Computed values

Compound & System & Theory & Remark & V(r = 1 Å) [eV] & V(r = 1.1 Å) [eV] & V(r = 1.2 Å) [eV] & V(r = 1.3 Å) [eV] & V(r = 1.4 Å) [eV] & V(r = 1.5 Å) [eV] \\
\hline
free pair of neutral phosphorus and selenium atoms & lowest electronic state found, relative to the separate atoms & scalar-relativistic CCSD(T) & not checked against measurements & 90.28 & 59.50 & 37.95 & 22.97 & 12.80 & 6.078 \\